formula, symmetry, theory, highest Gamma-point phonon wavenumber of the calculated cell [1/cm], "energy of mixing ΔE_mix (reference states: SnO2 and ZrO2, both in space group C2/m) [meV/atom]"
ZrSnO4, C2/m, DFT (PBEsol), 835.7, -16.20